First-principles data

DFT-r2SCAN gives FeGa2Al6 in P-62m an elastic stiffness C11 of 182 GPa, an elastic stiffness C12 of 65.7 GPa, an elastic stiffness C13 of 56.4 GPa, an elastic stiffness C33 of 110 GPa and an elastic stiffness C44 of 41.8 GPa.
r2SCAN+rVV10 gives FrSb in P212121 an E_above_hull of 0.0 meV/atom, a density of 5.91 g/cc and a ΔHf (incl. SOC) of -0.565 eV per atom.